Computed values

Calculations on a defect pair of a gallium vacancy and a magnesium-for-gallium substitution (V_Ga–Mg_Ga) in beta-Ga2O3 (space group C2/m, no. 12) (on the Ga site with 4 O neighbours at a mean 1.84 Å and the Ga site with 4 O neighbours at a mean 1.84 Å, net spin 2 μB at charge +2 and 1 μB at charge +1) with r2SCAN meta-GGA (remark: the same atoms are lower as another defect; one charge would lose its carrier to a band; such values missed their lab check) yield a ħΩ (charge +2, +2/+1 configuration coordinate) of 32 meV, a Franck–Condon shift dFC in charge state +1, from the geometry of charge state +2 of 1.09 eV, a S (q = +1, from the q = +2 geometry) of 24, a ħΩ (charge +1, +2/+1 configuration coordinate) of 39 meV and an emission FWHM at 0 K for electron capture in charge state +2 of 0.51 eV. With DD-r²SCAN, we obtain for a defect pair of an indium vacancy and a magnesium-for-zinc substitution (V_In–Mg_Zn) in InGaZnO4 (space group P2/m, no. 10) (with its cations ordered, on the In site with 6 O neighbours at a mean 2.19 Å, net spin 1 μB at charge 0 and 2 μB at charge -1, in a metastable form at charge 0) (remark: the same atoms are lower as another defect; may be a broken-symmetry spin state; the pair isn't bound at some charges; such values missed their lab check) a ħΩ (charge 0, 0/-1 configuration coordinate) of 20 meV, a Franck–Condon shift dFC in charge state -1, from the geometry of charge state 0 of 1.03 eV, a S (q = -1, from the q = 0 geometry) of 33, a ħΩ (charge -1, 0/-1 configuration coordinate) of 26 meV and an emission FWHM at 0 K for electron capture in charge state 0 of 0.47 eV. Calculations on a magnesium-for-titanium substitution (Mg_Ti) in antiferrodistortive SrTiO3 (net spin 1 μB at charge -1 and 0 μB at charge -2) with HSE06 hybrid DFT (remark: one charge is never the lowest (negative U); depends on the cell's size; may include a distortion of the host itself; such values missed their lab check) yield a ħΩ (charge -1, -1/-2 configuration coordinate) of 31 meV, a Franck–Condon shift dFC in charge state -2, from the geometry of charge state -1 of 1.43 eV, a S (q = -2, from the q = -1 geometry) of 35, a ħΩ (charge -2, -1/-2 configuration coordinate) of 36 meV and an emission FWHM at 0 K for electron capture in charge state -1 of 0.65 eV. With r2SCAN meta-GGA, we obtain for a defect pair of an oxygen vacancy and a magnesium-for-silicon substitution (V_O–Mg_Si) in alpha-quartz SiO2 (space group P3_221, no. 154) (net spin 0 μB at charge +2 and 1 μB at charge +1, in a metastable form at charge +1) (remark: it has rearranged away from the named sites; an unsure charge correction; one vibration describes it poorly; such values missed their lab check) a ħΩ (charge +2, +2/+1 configuration coordinate) of 40 meV, a S (q = +1, from the q = +2 geometry) of 190, a ħΩ (charge +1, +2/+1 configuration coordinate) of 22 meV and an emission FWHM at 0 K for electron capture in charge state +2 of 0.78 eV. With r2SCAN meta-GGA, we obtain for interstitial Pt in zinc-blende GaAs (space group F-43m) (net spin 1 μB at charge +1 and 0 μB at charge 0) (remark: such values missed their lab check) a ħΩ (charge +1, +1/0 configuration coordinate) of 8 meV, a Franck–Condon shift dFC in charge state 0, from the geometry of charge state +1 of 0.18 eV, a S (q = 0, from the q = +1 geometry) of 18, a ħΩ (charge 0, +1/0 configuration coordinate) of 9 meV and an emission FWHM at 0 K for electron capture in charge state +1 of 0.09 eV. Calculations on a nickel-for-titanium substitution (Ni_Ti) in rutile TiO2 (net spin 1 μB at charge +1 and 0 μB at charge 0) with HSE06 hybrid DFT (remark: one charge is never the lowest (negative U); the spin is unsure; the same atoms are lower as another defect; depends on the cell's size; such values missed their lab check) yield a ħΩ (charge +1, +1/0 configuration coordinate) of 30 meV, a Franck–Condon shift dFC in charge state 0, from the geometry of charge state +1 of 1.07 eV, a S (q = 0, from the q = +1 geometry) of 29, a ħΩ (charge 0, +1/0 configuration coordinate) of 31 meV and an emission FWHM at 0 K for electron capture in charge state +1 of 0.47 eV. With r2SCAN meta-GGA, we obtain for a defect pair of interstitial cobalt and a substitutional zinc impurity (Co_i–Zn_Si) in Si (net spin 0 μB at charge +1 and 1 μB at charge 0) (remark: the spin is unsure; may be a broken-symmetry spin state; one charge would lose its carrier to a band; such values missed their lab check) a ħΩ (charge +1, +1/0 configuration coordinate) of 16 meV, a Franck–Condon shift dFC in charge state 0, from the geometry of charge state +1 of 0.04 eV, a S (q = 0, from the q = +1 geometry) of 1.9 and a ħΩ (charge 0, +1/0 configuration coordinate) of 18 meV. With r2SCAN meta-GGA, we obtain for a defect pair of interstitial oxygen and interstitial hydrogen (O_i–H_i) in monoclinic HfO2 (space group P2_1/c, no. 14) (net spin 0 μB at charge +1 and 1 μB at charge 0, in a metastable form at charge 0) (remark: one charge is never the lowest (negative U); such values missed their lab check) a ħΩ (charge +1, +1/0 configuration coordinate) of 42 meV and a ħΩ (charge 0, +1/0 configuration coordinate) of 30 meV. With HSE06 hybrid DFT, we obtain for Ni on Y's site in cubic Y2O3 (space group Ia-3) (on the Y site with 6 O neighbours at a mean 2.28 Å, net spin 1 μB at charge +2 and 0 μB at charge +1, in a metastable form at charge +2) (remark: the same atoms are lower as another defect; such values missed their lab check) a ħΩ (charge +2, +2/+1 configuration coordinate) of 30 meV, a Franck–Condon shift dFC in charge state +1, from the geometry of charge state +2 of 1.38 eV, a S (q = +1, from the q = +2 geometry) of 37, a ħΩ (charge +1, +2/+1 configuration coordinate) of 33 meV and an emission FWHM at 0 K for electron capture in charge state +2 of 0.60 eV. Calculations on a nitrogen-for-oxygen substitution (N_O) in rutile SnO2 (net spin 1 μB at charge +4 and 2 μB at charge +3, in a metastable form at charge +4) with DD-r²SCAN (remark: it has rearranged away from the named sites; the same atoms are lower as another defect; one charge is never the lowest (negative U); an unsure charge correction; one vibration describes it poorly; such values missed their lab check) yield a ħΩ (charge +4, +4/+3 configuration coordinate) of 69 meV and a ħΩ (charge +3, +4/+3 configuration coordinate) of 32 meV.